First-principles data

Task: estimate the r2SCAN meta-GGA result for Cu$_5$Ga$_3$S$_7$ (copper gallium sulfide) (P1).
Answer: E$_{form}$ -0.56 eV/atom

Q: What does r2SCAN meta-GGA give for Ba$_5$NiPd$_3$Cu intermetallic (Cmc2$_1$)?
A: The E$_{form}$ is -0.33 eV/atom.

Q: What does r²SCAN+rVV10 give for ZrTiSi (I4/mmm)?
A: The average volume per atom is 17.6 Å³/atom.

Task: estimate the GGA-PBEsol result for LaYPd$_2$ intermetallic (Amm2).
Answer: average volume per atom 23.0 Å³/atom

Q: What does HSE06 hybrid DFT give for Cd2Sb2O7 (Imma)?
A: The calculated E$_g$ (direct) is 2.60 eV.

Q: What does HSE06 hybrid DFT give for WSeBr (P$\bar{1}$)?
A: The calculated band-gap energy is 0.90 eV.

Q: What does HSE06 hybrid DFT give for HfSi2PoO8 (C2/m)?
A: The calculated E$_g$ (direct) is 4.23 eV.

Q: What does HSE06 with PBE spin-orbit shift and PBE potential alignment give for the cation-first AlGaIn2As4-on-AlGa3As2Sb2 heterojunction at a strain of +0% (remark: positive if it keeps its carrier in the second material)?
A: The valence band offset (VBO) is 0.378 eV and the CBO is -0.0715 eV.

Task: estimate the DFT code (PBEsol) result for GaAs: GaAs with 2 N and 1 O added, and 1 As removed, in charge state +1, structure 42d068.
Answer: total energy change from the initial state -0.68 eV

Task: estimate the r2SCAN meta-GGA result for HfNF (R-3m).
Answer: average volume per atom 11.5 Å³/atom

Q: What does VASP (PBEsol) give for a crystal of GaAs with beryllium doping of 10^19.9 per cm³, thermally annealed at 550 °C following 1000 °C growth at anion share 0.75 under hydrogen at 10^−1 bar?
A: The decimal logarithm of the hole number density per cubic centimetre is 19.90, the log₁₀ of the concentration of compensating charges in cm⁻³ is 16.58, the log10 of the solubility limit in cm⁻³ is 20.93 and the μ − μ$_{sat}$ is -0.678 eV.

Q: What does r2SCAN meta-GGA give for Pt$_5$SbP (001) (P4/mmm)?
A: The surface formation energy is 0.54 J m-2.

Q: What does GGA-PBE give for a (11$\bar{1}$) slab of Pa$_2$O$_5$ (protactinium oxide) (C2/c)?
A: The surface formation energy is 0.64 J m-2.

Task: estimate the r2SCAN meta-GGA result for Ag2InAlTe4 (I-4).
Answer: crystallographic density D$_x$ 5.56 g/cm³, energy relative to the most stable decomposition products 0 meV/atom and cohesive energy 3.01 eV/atom

Task: estimate the HSE06 with PBE spin-orbit shift and PBE potential alignment result for GaInAs$_2$ strained by +2.5% and capped with Ga$_4$PSb$_3$, cation layer first (remark: positive if it keeps its carrier in the second material).
Answer: valence band offset (VBO) -0.305 eV and CBO 0.288 eV

Q: What does r²SCAN+rVV10 give for Zr7Te5 (C2/m)?
A: The net magnetic moment μ is 0.00 μB per atom.

Q: What does Golden-rule ionisation rates on PBE orbitals with energies corrected to HSE06 give for a 10-µm-thick zinc-blende SiC drift layer with a doping concentration of 5×10¹⁵ cm⁻³?
A: The minimum hole energy for impact ionisation is 3.60 eV.

Task: estimate the r²SCAN+rVV10 result for RbSiN2H (Pca21).
Answer: net magnetic moment μ 0.00 μB per atom

Task: estimate the r2SCAN meta-GGA result for ReAlSi (rhenium aluminum silicide) (I4mm).
Answer: crystallographic density D$_x$ 9.92 g/cm³, energy relative to the most stable decomposition products 14 meV/atom and cohesive energy 5.78 eV/atom

Q: What does HSE06+D3 give for KLiBi$_2$O$_6$ (potassium lithium bismuth oxide) (R3)?
A: The calculated E$_g$ (direct) is 3.32 eV, the crystallographic density D$_x$ is 5.83 g/cm³ and the energy relative to the most stable decomposition products is 64 meV/atom.

Task: estimate the r2SCAN meta-GGA result for TiNb$_3$Cu$_2$ intermetallic (P4mm).
Answer: average volume per atom 15.8 Å³/atom

Task: estimate the r2SCAN meta-GGA result for TaWB$_6$ (tantalum tungsten boride) (R3m).
Answer: calculated band-gap energy 0.00 eV

Task: estimate the r2SCAN meta-GGA result for H/Si$_2$/Cl under 1% tensile strain at a hole density of 1.25×10¹³ cm⁻².
Answer: gate voltage -1.36 V and capacitance equivalent thickness 1.74 nm

Q: What does PBE plus HSE06's difference at one k-point, with HSE06 band edges give for Te–Al in 3 µm of silicon, doped to 1.2e15 cm⁻³?
A: The energy of the first level measured from the valence-band edge is 0.984 eV and the last level's depth below the conduction band minimum is 0.171 eV.